DFT results

tetragonal HfO₂ | r²SCAN | energy relative to the fluorite phase -33.41 meV atom⁻¹
ferroelectric orthorhombic ZrO₂ | PBEsol | energy relative to the fluorite phase -30.34 meV atom⁻¹